DFT results

According to r²SCAN-D4//PBE0-D3(BJ), the gas-phase reaction SiH3(NEt2) → SiH4 + EtN=CHMe (remark: not checked against measurements) has a reaction enthalpy at 298 K of 109.5 kJ/mol. At the ωB97M-V//ωB97X-D3(BJ) level, the product complex of the gas-phase protolysis Pt(CH3)2(cod) + HCOOH → Pt(HCOO)(CH3)(cod) + CH4 (singlet; cod: 1,5-cyclooctadiene) (remark: not checked against measurements) shows an enthalpy at 298 K relative to the separated reactants of -75.6 kJ/mol. According to transition-state theory on r²SCAN+rVV10, MoO2Cl2 adsorbed on a full inhibitor layer of butylphosphonic acid (bound by BuPO3H2 + H* → PC4H10O3* + H2; 5.1 per nm²) on Si(100)-(2×1), with one H on each dimer atom (1.18 nm² cell, gas at 10 Pa) (remark: not checked against measurements; with estimated vibrations) has a log10 of the equilibrium fractional coverage by the intact molecule, ignoring reactions (400 °C) of -9.9. According to r²SCAN+rVV10//rev-vdW-DF2, the reaction CH2CHCHCH2O* + O* → CH2CHCHCHO* + OH* on Rh(111) (remark: the same calculation in rev-vdW-DF2 missed its lab check; a lower path, on which other bonds change too, may exist; only an estimate, as no saddle converged; the slab's lower magnetic state isn't used) has an activation barrier from the separately adsorbed reactants of 1.27 eV. At the PBE0-D3(BJ)//ωB97X-D3(BJ) level, gas-phase negative ion formation via e⁻ + Nb(SiH3)Cl4 → Nb(SiH3)Cl3⁻ + Cl (remark: not checked against measurements) shows a thermochemical threshold energy at 0 K of 0.76 eV. At the r²SCAN level, interstitial O2 in a-InGaZnO with In:Ga:Zn = 1:3:2 (net charge 0, triplet molecular O2, not bound to a metal through either O) (remark: a learned potential made the glass) shows a O-O bond length of 1.213 Å, a highest harmonic wavenumber of the defect's atoms, with the host held of 1500 cm-1 and a mean Bader charge of that O of -0.09 e. According to optB88-vdW//r²SCAN+rVV10, the reaction SiMe3(OMe) → SiMe3* + OMe* (SiMe3(OMe) = methoxytrimethylsilane) on non-crystalline Al2O3 with 7.2 surface OH groups per square nanometer (A = 1.11 nm² per cell) (remark: not checked against measurements; one patch of a glass that a learned potential made; the product is barely a minimum; the slab has a lower form) has a reaction energy (from the separated reactants to the adsorbed products) of -0.14 eV. According to HSE06 on r²SCAN geometries, a Zn atom (bonded to 5 O; to 4 O without the defect; 2.82 Å from the defect) at interstitial H (charge +1; as a hydroxyl; nearest metals Zn at 2.6 Å, In at 2.8 Å, Zn at 2.8 Å, In at 2.9 Å and Ga at 3.0 Å) in a-InGaZnO (In:Ga:Zn = 5:1:3) (remark: such values missed their lab check; a learned potential made the glass; includes a lasting rearrangement of the glass; the sign means little, as η is near 1) has a quadrupole coupling C_Q of ⁶⁷Zn of -23.0 MHz. According to PBE0-D3(BJ)//ωB97X-D3(BJ), the gas-phase dissociative electron attachment e⁻ + Se(iPr)Cl → Se(iPr)⁻ + Cl (remark: not checked against measurements) has a thermochemical threshold energy at 0 K of 0.96 eV. According to HSE06 on r²SCAN+rVV10 geometries, the 180° domain wall on (110) in tetragonal BaTiO3 (at -2.5% biaxial strain across the polar axis) (remark: not checked against measurements) has a wall energy of 33.7 mJ/m². At the ωB97M-V/SMD//B3LYP-D4 level, the fourth transition state in the aqueous cleavage of the Sc-O bond of Sc(OH)2(H2O)-OSc(OH)2(H2O) (a cluster model of Sc2O3) by HF2⁻ (3 further explicit waters, etchant at 1 mol/L, a path on which the metal first binds the new group; at this point: Sc-O breaks) shows a Sc-O Wiberg bond order (bond to the leaving group) of 0.07, an intrinsic atomic orbital charge on the central Sc of 1.42 e and an intrinsic atomic orbital charge on the leaving O of -0.71 e. At the PBEsol in Quantum ESPRESSO on r²SCAN+rVV10 geometries level, a wurtzite AlN(0001) film sandwiched between Nb-terminated NbN(111) electrodes under short-circuit conditions (film: 8 cation layers, single domain, electrodes: cubic (B1) NbN strained to film, interfaces: abrupt) (remark: not checked against measurements; an electrode reconstructed) shows an out-of-plane electric field in the film (negative if it opposes the polarization) of -2.8 MV/cm. At the rev-vdW-DF2 level, adsorbed BH2 on Mo(110) with preadsorbed Cl at 8.9 atoms/nm² (in-plane cell area 1.12 nm²) (remark: this method missed its lab check on clean surfaces; the layer rearranges into a higher form than its reference, and a lower one may exist) shows a formation energy (against BH3(g) and H2(g)) of -1.25 eV and a change in adsorption energy from the clean surface (positive if weaker) of 1.21 eV. At the a mean-field microkinetic model on RPBE//rev-vdW-DF2 (worse than guessing on published processes) level, thermal ALD of IrSi on Si-terminated IrSi(011) (b < a < c setting) using Ir(CH2CHCH2)3 followed by Si3H8 (doses: 10 Pa for 2 s then 100 Pa for 10 s, with 5 s purges) (remark: this model missed its lab check; growth from the precursor alone may be false; the model has no sink for the precursor's carbon, so any that stays limits growth; no growth of IrSi; that may be false, as this functional puts deposition too far uphill) shows a net Ir growth per cycle (100 °C) of 0.00 atoms/nm², a net Si growth per cycle (100 °C) of 0.00 atoms/nm², a net Ir growth per cycle (200 °C) of 0.00 atoms/nm², a net Si growth per cycle (200 °C) of 0.00 atoms/nm², a net Ir growth per cycle (400 °C) of 0.00 atoms/nm² and a net Si growth per cycle (400 °C) of 0.00 atoms/nm². According to r²SCAN, an O atom (bonded to 2 In and 2 Zn; 3.13 Å from the defect) at an O vacancy holding one H (charge +1; as H on metal; the missing O was bonded to 2 In and 2 Zn; nearest metals Zn at 1.9 Å, In at 2.0 Å, In at 2.4 Å, Zn at 2.5 Å and Zn at 3.8 Å) in amorphous InGaZnO4 (remark: such values missed their lab check; a learned potential made the glass) has a quadrupole coupling C_Q of ¹⁷O of -3.21 MHz and a field-gradient asymmetry η of 0.07. According to ωB97M-V/SMD//B3LYP-D4, the aqueous oxidation of the Si-Ge bond of SiH(GeH3)(OH)-GeH3 (a cluster model of SiGe) by peracetic acid (3 further explicit waters, etchant at 1 mol/L, multistep oxidation) (remark: this method missed its lab check; ωB97M-V's barriers for Ge and SiGe are far above those from measured etch rates) has a gas-phase electronic part of the Gibbs energy barrier at 25 °C of 26.0 kJ/mol, a continuum solvation part of the Gibbs energy barrier at 25 °C of -3.2 kJ/mol, a zero-point part of the Gibbs energy barrier at 25 °C of 2.9 kJ/mol, a thermal enthalpy part of the Gibbs energy barrier at 25 °C of 2.3 kJ/mol and an entropic (-TΔS) part of the Gibbs energy barrier at 25 °C of 49.6 kJ/mol. According to HSE06-D3(BJ)//r²SCAN+rVV10, the etch step (*O)3Si(CH3) + HF(g) + NH3(g) → (*O)2SiF(CH3) + *OH + NH3(g) (HF breaking the Si-O back bond, with NH3 as the proton's relay) on SiO2 (amorphous, Si-CH3 coverage 4.1 nm⁻²) (reacting Si initially has nearest neighbors O at 1.62, 1.64 and 1.67 Å and C at 1.85 Å and loses its bond to the one at 1.62 Å, 1.45 nm² cell) (remark: not checked against measurements; a better way to the gas may need less; may include the release of crowding strain; one patch of a glass that a learned potential made; one site of one small amorphous model) has a desorption energy of the gaseous product of 0.52 eV. According to HISS, substitutional N on an O site near the amorphous Al2O3/amorphous InGaZn4O7 interface (depth in a-InGaZn4O7 = 6.4 Å, relative to interface 1) (remark: one site in one model; includes a wider rearrangement of the stack; the same calculation in HSE06 missed its lab check) has a transition level above valence band of amorphous InGaZn4O7 (+3/+2) of 1.66 eV, a transition level above valence band of amorphous InGaZn4O7 (+2/+1) of 1.91 eV, a transition level above valence band of amorphous InGaZn4O7 (+2/-1) of 1.96 eV and a transition level above valence band of amorphous InGaZn4O7 (+1/-1) of 1.98 eV. At the LAK on r²SCAN geometries level, an In atom (bonded to 5 O; to 6 O without the defect; 2.63 Å from the defect) at interstitial H (charge +1; as a hydroxyl; nearest metals In at 2.6 Å, In at 2.7 Å, In at 2.8 Å, In at 2.9 Å and In at 3.0 Å) in In-Ga-O in the amorphous phase (In:Ga at. ratio 3:1) (remark: such values missed their lab check, which had only other elements; a learned potential made the glass; includes a lasting rearrangement of the glass) shows a quadrupole coupling C_Q of ¹¹⁵In of 220 MHz. At the ωB97M-V/SMD//B3LYP-D4 level, the rupture of the Ge–O linkage of GeH3-OH by the F⁻ anion with water as solvent (associative pathway, 3 additional explicit waters, etchant concentration 1 mol/L) (remark: this method missed its lab check; no saddle was found, so a constrained structure stands in for it) shows an electronic energy of the first transition state relative to the separated reactants (Ge-F forms) of -11.1 kJ/mol and an electronic energy of the second transition state relative to the separated reactants (Ge-O breaks and H transfer) of 37.1 kJ/mol. According to transition-state theory on optB88-vdW//r²SCAN+rVV10, the reaction O-H* + Ru(EtCp)2 → O-Ru(EtCp)* + EtCpH (Ru(EtCp)2 = bis(ethylcyclopentadienyl)ruthenium) at a full inhibitor layer of (dimethylamino)trimethylsilane (bound by SiMe3(NMe2) + H* → SiC3H9* + C2H7N; 2.5 per nm²) on non-crystalline HfO2 with 6.7 surface OH groups per square nanometer (1.19 nm² slab cell, gas phase at 10 Pa) (remark: not checked against measurements; an unconfirmed saddle; one patch of a glass that a learned potential made; with estimated vibrations) has a Arrhenius activation energy of the reaction from the adsorbed state (250 °C) of 3.05 eV, a log10 of the rate constant of the reaction from the adsorbed state in s⁻¹ (250 °C) of -16.9 and a log10 of the reaction probability per collision (250 °C) of -25.0. According to ωB97M-V//r²SCAN+rVV10, the reaction Ga(CH3)2* + F* + Al(CH3)3(g) → Ga(CH3)3* + AlF(CH3)2(g) at a top Ga atom (originally bonded to 5 F) on GaF3(01-12) at its fivefold site (2.01 nm² cell) (remark: not checked against measurements; a state may be metastable) has a reaction energy of the ligand's uptake of -0.12 eV. At the B3LYP-D4/C-PCM level, the aqueous cleavage of the Si-O bond of Si(OSiH3)2(SiH3)-OSiH3 (a cluster model of silicon's native oxide) by OH⁻ (3 further explicit waters, etchant at 1 mol/L, associative path) (remark: this method missed its lab check) shows a Gibbs energy rise at 25 °C (between the two points that set ωB97M-V's barrier) of 58.2 kJ/mol. At the B2GP-PLYP-D3(BJ)//ωB97X-D3(BJ) level, the gas-phase dissociative electron attachment e⁻ + SiMe2(NHtBu) → SiMe2⁻ + NHtBu (remark: not checked against measurements) shows a thermochemical threshold energy at 0 K of 2.82 eV.